{"compound": "MgSr2S3", "space_group": "No. 164", "method": "DFT-LDA", "calculated E_gap [eV]": 2.29}
{"compound": "In3Sc2AlN6", "space_group": "No. 156", "method": "r2SCAN+rVV10", "calculated E_gap [eV]": 2.12}
{"compound": "Na4KH5", "space_group": "R-3m", "method": "HSE", "calculated E_gap [eV]": 4.53}
{"compound": "HfZrCo2Zn", "space_group": "Imm2", "system": "+2.25% uniaxial strain along [010], other dimensions held", "method": "HSE12s", "calculated E_gap [eV]": 0.00}
{"compound": "ordered Al0.6Ga0.4P0.2As0.8", "space_group": "No. 44", "method": "r²SCAN", "calculated E_gap [eV]": 1.75}
{"compound": "LiCNS", "space_group": "No. 160", "method": "B1WC", "calculated E_gap [eV]": 5.62}
{"compound": "InSc2Y3N6", "space_group": "No. 12", "system": "uniaxially strained by +1.2% along [010]", "method": "HSE", "calculated E_gap [eV]": 1.66}
{"compound": "InBN2", "space_group": "No. 115", "system": "-0.75% isotropic strain within the (110) plane", "method": "HSE", "calculated E_gap [eV]": 2.03}
{"compound": "Bi2GeO5", "space_group": "No. 36", "system": "-0.75% isotropic strain within the (100) plane", "observed": "Bi2GeO5 (orthorhombic, Cmc21): optical gap 3.35 eV (powder, nanostructure, from absorption edge near 370 nm, nanosheet microflowers, UV-vis diffuse reflectance)", "method": "HSE", "calculated E_gap [eV]": 3.82}
{"compound": "ordered Sc0.5In0.25Al0.25N", "space_group": "No. 99", "method": "evGW0@r2SCAN", "calculated E_gap [eV]": 1.61}
{"compound": "CdPb2S2Se", "space_group": "No. 8", "system": "+2% isotropic strain within the (001) plane", "method": "HSE", "calculated E_gap [eV]": 1.43}
{"compound": "Ge2S3", "space_group": "No. 148", "method": "DFT-LDA", "calculated E_gap [eV]": 0.22}